{"formula": "Nb2RuAg", "sg": "P4/mmm", "case": "cell parameters taken from Nb2RuNi", "xc": "PBEsol", "calculated band gap Eg [eV]": 0.00}